Computed values

With r2SCAN meta-GGA, we obtain for BaMgBeTe3 in Cmcm a calculated density of 5.12 g/cm3 and an E_coh per atom of 3.53 eV per atom.
Calculations on Cu15Zr16N16S16 in No. 160 with r2SCAN meta-GGA yield a calculated density of 5.75 g/cm3, an energy relative to competing phases of 44 meV/atom, an E_coh per atom of 5.64 eV per atom and a D(EF) of 0.08 per eV per atom.
With r²SCAN+rVV10, we obtain for K2Ir5In2Sn8 in No. 164 a calculated density of 8.32 g/cm3, an energy relative to competing phases of 77 meV/atom, an E_coh per atom of 4.55 eV per atom and a D(EF) of 0.53 per eV per atom.
With r²SCAN+U, we obtain for Ba2In2O5 in Ama2 a calculated density of 6.32 g/cm3 and an energy relative to competing phases of 6 meV/atom.
With r2SCAN meta-GGA, we obtain for Gd12Al12O35 in No. 1 a calculated density of 7.41 g/cm3, an energy relative to competing phases of 25 meV/atom and an E_coh per atom of 6.76 eV per atom.
Calculations on CsPrO2 in No. 194 with r2SCAN meta-GGA yield a calculated density of 6.13 g/cm3 and an energy relative to competing phases of -70 meV/atom.
With r²SCAN+U, we obtain for Co16SbO3(TeO3)7F16 in No. 6 a calculated density of 5.47 g/cm3 and an energy relative to competing phases of 28 meV/atom.
Calculations on Be2SnGeP4 in P2221 with r²SCAN+rVV10 yield a calculated density of 3.73 g/cm3, an energy relative to competing phases of 16 meV/atom and an E_coh per atom of 3.99 eV per atom.
With r²SCANh, we obtain for Cu16Zn7PdSi8Te16S16 in P2 a calculated density of 5.17 g/cm3.
With r²SCAN+rVV10, we obtain for olivine-type Mg2SiS4 in Pnma a calculated density of 2.46 g/cm3, an energy relative to competing phases of -46 meV/atom and an E_coh per atom of 4.30 eV per atom.
With r2SCAN meta-GGA, we obtain for Cs10P2Te3 in No. 65 a calculated density of 3.93 g/cm3, an energy relative to competing phases of 25 meV/atom, an E_coh per atom of 2.24 eV per atom and a D(EF) of 0.04 per eV per atom.
With r²SCAN+rVV10, we obtain for ordered Sn0.5Ge0.5F3 in No. 1 a calculated density of 4.96 g/cm3 and an E_coh per atom of 4.23 eV per atom.
With r2SCAN meta-GGA, we obtain for Ca6Mg6Pd6H in No. 174 (spin-unpolarized) a calculated density of 4.22 g/cm3, an E_coh per atom of 3.19 eV per atom and a D(EF) of 0.306 per eV per atom.
With r²SCANh, we obtain for CaCu16In8B7Se31Br in No. 1 a calculated density of 5.61 g/cm3 and an energy relative to competing phases of 64 meV/atom.
With r²SCAN+rVV10, we obtain for BaHf9N12 in C2/m a calculated density of 9.97 g/cm3, an energy relative to competing phases of 33 meV/atom, an E_coh per atom of 7.32 eV per atom and a D(EF) of 0.16 per eV per atom.
With r2SCAN meta-GGA, we obtain for ZrCuGe in No. 139 a calculated density of 7.71 g/cm3, an energy relative to competing phases of -44 meV/atom, an E_coh per atom of 5.13 eV per atom and a D(EF) of 0.27 per eV per atom.